## titanium disilicide (010) (Fddd)/tetragonal hafnium oxide (001) stack
r²SCAN+rVV10 with HSE06 band edges results
remark: this method failed a lab check: a barrier's change between two metals on one substrate
n-type barrier height: 1.68 eV
p-type barrier height: 4.62 eV

## Fm-3m Al(100) on P-3m1 Nd2O2Se(01-11)
r²SCAN+rVV10 with HSE06 band edges results
remark: this method failed a lab check: a barrier's change between two metals on one substrate; 4f levels left out
n-type barrier height: 0.761 eV
p-type barrier height: 2.22 eV

## Fm-3m Pb(111) on P42/mnm TiO2(100)
r²SCAN+rVV10 with HSE06 band edges results
remark: this method failed a lab check: a barrier's change between two metals on one substrate
n-type barrier height: 0.459 eV
p-type barrier height: 2.92 eV

## AgMg(110) deposited on hafnium oxide (1̄11) (baddeleyite structure)
r²SCAN+rVV10 with HSE06 band edges results
n-type barrier height: 1.51 eV

## Fm-3m Ag(111) on P63/mmc CuAlO2(10-10), fit 3
r²SCAN+rVV10 with HSE06 band edges results
remark: this method failed a lab check: a barrier's change between two metals on one substrate
n-type barrier height: 1.26 eV
p-type barrier height: 2.24 eV

## P63mc MoN(11-20) on C2/c Nb2O5(100)
r²SCAN+rVV10 with HSE06 band edges results
remark: this method failed a lab check: a barrier's change between two metals on one substrate
n-type barrier height: 0.560 eV
p-type barrier height: 3.55 eV

## B2 HoMg(111)/rhombohedral aluminum fluoride (0001) stack
r²SCAN+rVV10 with HSE06 band edges results
remark: this method failed a lab check: a barrier's change between two metals on one substrate; 4f levels left out
n-type barrier height: 1.92 eV
p-type barrier height: 8.83 eV

## cubic TmAu(100)/orthorhombic silicon disulfide (010) stack
r²SCAN+rVV10 with HSE06 band edges results
remark: this method failed a lab check: a barrier's change between two metals on one substrate; 4f levels left out
n-type barrier height: 1.63 eV
p-type barrier height: 2.25 eV

## I4/m Nb5Se4(100) on F-43m InP(110)
r²SCAN+rVV10 with HSE06 band edges results
remark: this method failed a lab check: a barrier's change between two metals on one substrate
n-type barrier height: 0.371 eV
p-type barrier height: 1.01 eV

## fcc copper(111)/cubic potassium oxide (111) stack, coincidence cell 2
r²SCAN+rVV10 with HSE06 band edges results
remark: this method failed a lab check: a barrier's change between two metals on one substrate
n-type barrier height: 2.57 eV
p-type barrier height: 0.647 eV

## zirconium monosilicide/silicon(100) Schottky junction
r²SCAN with HSE06 band edges results
remark: this method failed a lab check: a barrier's change on adding atoms
n-type barrier height: 0.437 eV
p-type barrier height: 0.682 eV

## bcc cesium(110)/cubic zinc sulfide (110) stack
r²SCAN+rVV10 with HSE06 band edges results
remark: this method failed a lab check: a barrier's change between two metals on one substrate
n-type barrier height: 0.543 eV
p-type barrier height: 2.86 eV

## tetragonal Hf₂Ge(101)/orthorhombic silver copper sulfide (100) stack
r²SCAN+rVV10 with HSE06 band edges results
remark: this method failed a lab check: a barrier's change between two metals on one substrate
n-type barrier height: 0.346 eV
p-type barrier height: 0.783 eV

## nickel disilicide/boron arsenide (001) Schottky junction
r²SCAN with HSE06 band edges results
remark: this method failed a lab check: a barrier's change between two contacts on one III–V crystal; this method failed a lab check: a barrier's change between two nitrides or other such compounds on Si or Ge
n-type barrier height: 1.40 eV
p-type barrier height: 0.362 eV

## titanium disilicide/cadmium selenide (0001̄) Schottky junction
r²SCAN with HSE06 band edges results
remark: this method failed a lab check: a barrier's change between two contacts on one III–V crystal; this method failed a lab check: a barrier's change between two nitrides or other such compounds on Si or Ge
n-type barrier height: 0.210 eV
p-type barrier height: 1.20 eV

## CaGe/SiGe(110) Schottky junction
r²SCAN with HSE06 band edges results
n-type barrier height: 0.680 eV
p-type barrier height: 0.354 eV